DFT results

Cs2Pb2AsP (space group R3m) by PBEsol -> harmonic mean of the directional hole effective masses 0.409 m_0
TiZnCl6 (space group Fm-3m) by PBEsol+U (remark: doubtful) -> harmonic mean of the directional hole effective masses 1.228 m_0
SnY2MgO6 (space group P-6m2) by PBEsol -> harmonic mean of the directional hole effective masses 1.429 m_0
C3H6N8 (space group P-1), biaxially strained by -1% in the (001) plane by r2SCAN+D4 (remark: doubtful) -> harmonic mean of the directional hole effective masses 2.629 m_0
GeHfO3 (space group Pm-3m) by BLYP (remark: doubtful) -> harmonic mean of the directional hole effective masses 1.661 m_0
Y6ScGaN8 (space group P2/m) by r2SCAN-L -> harmonic mean of the directional hole effective masses 0.431 m_0, median energy of optical excitations 4.439 eV
Bi2MgBa2 (space group Cmc21) by BLYP -> harmonic mean of the directional hole effective masses 0.204 m_0
HfGeO4 (space group Cmmm) by PBEsol -> harmonic mean of the directional hole effective masses 1.649 m_0, Voigt–Reuss–Hill shear modulus 115.8 GPa, aggregate Young's modulus Y (VRH) 297.1 GPa, isotropic Poisson ratio (VRH) 0.283, longitudinal sound speed in the polycrystalline material 6.921 km/s
ZnCdMg4S6 (space group P2/m), at 4 gigapascals by r2SCAN+D4 -> harmonic mean of the directional hole effective masses 0.749 m_0
TlAg2KSe2 (space group P-3m1) by GAM (remark: doubtful: the gap is so narrow that the bands may be inverted) -> harmonic mean of the directional hole effective masses 0.609 m_0
C6H13ClN2 (space group Cmc21), at 3 gigapascals by HSE06+D3(BJ) (remark: doubtful) -> harmonic mean of the directional hole effective masses 5.226 m_0
C4H10N12O8 (space group C2/c), at 6 gigapascals by PBEsol+D3(BJ) -> harmonic mean of the directional hole effective masses 1.984 m_0
C14H10 (space group P21), at 3 GPa by non-SCC DFTB+LJ (tight binding) -> harmonic mean of the directional hole effective masses 4.685 m_0
scheelite ZrGeO4, [100]–[001] shear strain: +4.5% by mBJ (remark: doubtful) -> harmonic mean of the directional hole effective masses 1.688 m_0
K2SiAsP (space group Ima2) by PBEsol+D3 -> harmonic mean of the directional hole effective masses 0.866 m_0
WTiNa2N4 (space group I-4) by PBEsol (remark: doubtful) -> harmonic mean of the directional hole effective masses 1.451 m_0